Calculated properties

* RuAl (#221), lithium at the ruthenium position: RPBE on r2SCAN geometries (remark: not checked against measurements) solution energy (against bulk Li and bulk Ru) 0.51 eV
* one extra La atom in phosphosilicate glass whose P:Si atomic ratio is 1:8, q = +2, midgap Fermi level, mean over the most stable site in each supercell: DD-PBE0 on r2SCAN geometries (remark: not checked against measurements; the glass is a bond-switching model) solution energy (against a free La atom) -5.81 eV
* amorphous organosilica (SiCOH) with a quarter of its siloxane linkages replaced by Si-CH2-Si (represented by Si32C16O48H32), one HF molecule, energetically preferred site in one glass model, centered 2.03 Å from the nearest atom of the unperturbed network, closest approach H–O at 1.55 Å: r2SCAN on r2SCAN+rVV10 geometries (remark: not checked against measurements; the glass is a bond-switching model) solution energy (from the free gas, negative if bound) -0.45 eV
* Si27C18O45H54 model of porous organosilicate glass (SiCOH) with two methyls for every three silicon atoms, one Xe atom, energetically preferred site in one glass model, centered 3.01 Å from the nearest atom of the unperturbed network, closest approach Xe–H at 3.25 Å: r2SCAN+rVV10 (remark: not checked against measurements; the glass is a bond-switching model) solution energy (from the free gas, negative if bound) -0.25 eV, zero-point correction to the solution energy 0.01 eV
* NiAl (#221), V_Ni–Ar complex, Ar with 8 Al and 6 Ni neighbors, including vacancy formation, chemical potentials from gaseous Ar and pure Ni: PBEsol on rescaled r2SCAN geometries (remark: not checked against measurements) solution energy (without zero-point energy) 7.81 eV, solution energy (with zero-point energy from r2SCAN) 7.84 eV
* Mo2C (#60), hydrogen at an interstitial site, lowest-energy site, H coordinated by 6 Mo and 2 C, relative to gas-phase H2: r2SCAN+rVV10 on rescaled r2SCAN geometries (remark: not checked against measurements) solution energy (without zero-point energy) 0.16 eV, solution energy (with zero-point energy from r2SCAN) 0.16 eV
* interstitial Rb atom in OSG (SiCOH) with two methyl groups per three Si atoms, q = +1, midgap Fermi level, mean over the most stable site in each supercell: HSE06 on r2SCAN geometries (remark: not checked against measurements; the glass is a bond-switching model) solution energy (against a free Rb atom) -2.82 eV
* Cu_i in amorphous HfAl2O5, q = +2, midgap Fermi level, mean over the most stable site in each supercell: HSE06 on r2SCAN geometries (remark: not checked against measurements; a learned potential made the glass; the glass settled further in some cells) solution energy (against a free Cu atom) -1.84 eV
* Ni3Al (#221), V_Ni–C complex, C with 5 neighboring Ni, incl. vacancy formation, μ_C from CH4 with H2 released, μ_Ni from pure Ni: r2SCAN+rVV10 on rescaled r2SCAN geometries (remark: not checked against measurements; run without spin, though r2SCAN would give the crystal moments) solution energy (without zero-point energy) 2.43 eV, solution energy (with zero-point energy from r2SCAN) 1.89 eV
* ZrN (#225), V_N–Cl complex, Cl neighbouring 6 Zr and 12 N, vacancy creation included, Cl from HCl precursor giving off H2, N removed to its elemental phase: r2SCAN+rVV10 on rescaled r2SCAN geometries (remark: not checked against measurements) solution energy (without zero-point energy) 5.22 eV, solution energy (with zero-point energy from r2SCAN) 5.24 eV
* amorphous SiO2 of low density, one Ar atom, at one cell's lowest site, centred 3.52 Å from the nearest atom of the undisturbed glass, closest contact Ar to O 3.52 Å: PBE0-D3(BJ) on r2SCAN+rVV10 geometries (remark: not checked against measurements; the glass is a bond-switching model) solution energy (from the free gas, negative if bound) -0.22 eV
* an extra W atom in amorphous Ti42Si8N50, relaxed from the largest voids, mean over sites: RPBE on r2SCAN geometries (remark: not checked against measurements; a learned potential made the glass; the glass settled further at some sites) solution energy (against bulk W) 1.11 eV